Calculated properties

At the r²SCAN+rVV10 level, MoF6 adsorbed on bare RuAl(110) (coverage 1.00 per nm², intact) (remark: partly dissociated, with a bond stretched by over 18%; at best metastable, as a reacted form is lower in r2SCAN+rVV10) shows a surface distortion energy of 0.82 eV, an E(adsorbate in adsorbed geometry) − E(relaxed free adsorbate) of 6.94 eV, an interaction energy of adsorbate and substrate frozen in their adsorbed geometries of -11.01 eV and a non-local van der Waals contribution to the adsorption energy of -0.55 eV.

According to r²SCAN+rVV10, the H₂S/monoclinic HfO₂(-111) adsorption system, bare surface (coverage 0.76 per nm², intact) (remark: at best metastable, as a reacted form is lower in r2SCAN+rVV10) has a surface distortion energy of 0.19 eV, an E(adsorbate in adsorbed geometry) − E(relaxed free adsorbate) of 0.04 eV, an interaction energy of adsorbate and substrate frozen in their adsorbed geometries of -1.13 eV, a non-local van der Waals contribution to the adsorption energy of -0.19 eV, a ΔZPVE upon adsorption of 0.08 eV and a highest harmonic wavenumber of the adsorbate of 2664 cm^-1.

At the r²SCAN+rVV10 level, MeSH adsorbed on bare β-Mo2N(001) (coverage 0.69 per nm², intact) (remark: the surface is metastable, as it has a lower form; at best metastable, as a reacted form is lower in r2SCAN+rVV10) shows a surface distortion energy of 0.13 eV, an E(adsorbate in adsorbed geometry) − E(relaxed free adsorbate) of 0.01 eV, an interaction energy of adsorbate and substrate frozen in their adsorbed geometries of -1.44 eV, a non-local van der Waals contribution to the adsorption energy of -0.29 eV, a ΔZPVE upon adsorption of 0.04 eV and a highest harmonic wavenumber of the adsorbate of 3132 cm^-1.

According to r²SCAN+rVV10, TiCl₄ adsorbate on a clean InP(110) substrate (coverage 0.68 per nm², intact) has a surface distortion energy of 0.65 eV, an E(adsorbate in adsorbed geometry) − E(relaxed free adsorbate) of 2.83 eV, an interaction energy of adsorbate and substrate frozen in their adsorbed geometries of -4.75 eV, a non-local van der Waals contribution to the adsorption energy of -0.45 eV, a ΔZPVE upon adsorption of 0.01 eV and a highest harmonic wavenumber of the adsorbate of 410 cm^-1.

According to r²SCAN+rVV10, Ti(NMe2)4 adsorbed on a free monolayer of MoS2, with one top S in 16 missing (coverage 0.72 per nm², intact) (remark: the gap nearly closes, so it's sensitive to the cell and method) has a surface distortion energy of 0.00 eV, an E(adsorbate in adsorbed geometry) − E(relaxed free adsorbate) of 0.06 eV, an interaction energy of adsorbate and substrate frozen in their adsorbed geometries of -0.83 eV and a non-local van der Waals contribution to the adsorption energy of -0.64 eV.

According to r²SCAN+rVV10, SiH2(NMe2)2 adsorbed on bare anatase TiO2(101) (coverage 0.86 per nm², intact) (remark: partly dissociated, with a bond stretched by over 18%) has a surface distortion energy of 1.95 eV, an E(adsorbate in adsorbed geometry) − E(relaxed free adsorbate) of 3.77 eV, an interaction energy of adsorbate and substrate frozen in their adsorbed geometries of -7.37 eV and a non-local van der Waals contribution to the adsorption energy of -0.68 eV.

According to r²SCAN+rVV10, acetic acid adsorbed on amorphous InGaZnO4 with 6.9 OH per nm² (coverage 0.86 per nm², intact) (remark: one small patch, and a learned potential made the glass; the surface is metastable, as it has a lower form) has a surface distortion energy of 0.41 eV, an E(adsorbate in adsorbed geometry) − E(relaxed free adsorbate) of 0.37 eV, an interaction energy of adsorbate and substrate frozen in their adsorbed geometries of -2.17 eV and a non-local van der Waals contribution to the adsorption energy of -0.35 eV.

At the r²SCAN+rVV10 level, HfCl₄ on amorphous SiO₂ carrying OSiMe3 and OH at 2.1 and 2.1 per nm², respectively (coverage 0.69 per nm², intact) (remark: distant slab atoms move, so it may depend on the cell's size; one small patch, and a learned potential made the glass; the surface is metastable, as it has a lower form) shows a surface distortion energy of 0.67 eV, an E(adsorbate in adsorbed geometry) − E(relaxed free adsorbate) of 1.10 eV, an interaction energy of adsorbate and substrate frozen in their adsorbed geometries of -3.19 eV, a non-local van der Waals contribution to the adsorption energy of -0.57 eV, a ΔZPVE upon adsorption of 0.02 eV and a highest harmonic wavenumber of the adsorbate of 361 cm^-1.